Computed values

gaseous Co(O2CH), name: (formato)cobalt / ωB97M-V//ωB97X-D3(BJ) / Co 4s weight in the excess-electron MO of the rearranged anion 75 % / O 2p weight in the excess-electron MO of the rearranged anion 6 % / excess-electron orbital weight outside the occupied shells of the isolated atoms (rearranged anion) 14 % / RMS radius of the excess-electron orbital in the rearranged anion 2.0 Å